When interstitial Mo in monoclinic ZrO2 (P21/c) (with the pure elements as reservoirs) is calculated with rev-vdW-DF2 with HSE06 band edges (remark: a lower state may be missing; an unsure finite-size correction; not checked against measurements), the formation energy with Fermi level in mid gap is 3.14 eV and the most stable charge with Fermi level in mid gap is 3 e.
When interstitial H in zinc-blende GaSb (F-43m) (with the pure elements as reservoirs) is calculated with r2SCAN+rVV10 with HSE06 band edges (remark: an unsure finite-size correction; not checked against measurements), the formation energy with Fermi level in mid gap is 1.38 eV and the most stable charge with Fermi level in mid gap is -1 e.
We ran r2SCAN with HSE06 band edges on fluorine incorporated on the arsenic sublattice in GaAs (with the pure elements as reservoirs) (remark: not checked against measurements) and found that its formation energy with Fermi level in mid gap is -0.71 eV and its most stable charge with Fermi level in mid gap is 0.00 e.
When silicon incorporated on the oxygen sublattice in Cu2O (Pn-3m, cubic) (with the pure elements as reservoirs) is calculated with rev-vdW-DF2 with HSE06 band edges (remark: not checked against measurements), the formation energy with Fermi level in mid gap is 3.39 eV and the most stable charge with Fermi level in mid gap is 0.00 e.